Computed values

r2SCAN+rVV10 with HSE06 band edges gives F-43m GaSb(110) on I4/mmm Ba4As2O(001) a valence-band offset (GaSb minus Ba4As2O) of 0.388 eV and a conduction-band offset (GaSb minus Ba4As2O) of -0.130 eV.
r2SCAN+rVV10 with HSE06 band edges predicts that a LaScO3(100) (Pnma)/LaFeO3(100) (Pnma) stack has a valence-band offset (LaScO3 minus LaFeO3) of -0.858 eV and a conduction-band offset (LaScO3 minus LaFeO3) of 1.32 eV.
r2SCAN+rVV10 with HSE06 band edges gives F-43m BN(110) on F-43m SiC(110) a valence-band offset (BN minus SiC) of -1.09 eV and a conduction-band offset (BN minus SiC) of 2.48 eV.
r2SCAN+rVV10 with HSE06 band edges predicts that a Li2Te(111) (Fm-3m)/PbTi3O7(001) (P21/m) stack has a valence-band offset (Li2Te minus PbTi3O7) of 1.97 eV and a conduction-band offset (Li2Te minus PbTi3O7) of 1.60 eV.
r2SCAN+rVV10 with HSE06 band edges predicts that a BN(0001) (P63/mmc)/ZrS2(0001) (P-3m1) stack has a valence-band offset (BN minus ZrS2) of 0.243 eV and a conduction-band offset (BN minus ZrS2) of 4.09 eV.
r2SCAN+rVV10 with HSE06 band edges predicts that a GaP(110) (F-43m)/Gd2O3(110) (Ia-3) stack (remark: 4f levels left out) has a valence-band offset (GaP minus Gd2O3) of 2.93 eV and a conduction-band offset (GaP minus Gd2O3) of -0.246 eV.
r2SCAN+rVV10 with HSE06 band edges gives a SrHfO3(001) (Pnma)/GaAs(110) (F-43m) stack a valence-band offset (SrHfO3 minus GaAs) of -3.65 eV and a conduction-band offset (SrHfO3 minus GaAs) of 0.786 eV.
r2SCAN+rVV10 with HSE06 band edges predicts that a CaSe(100) (Fm-3m)/Ba3MgNb2O9(01-11) (P-3m1) stack has a valence-band offset (CaSe minus Ba3MgNb2O9) of 3.03 eV and a conduction-band offset (CaSe minus Ba3MgNb2O9) of 1.62 eV.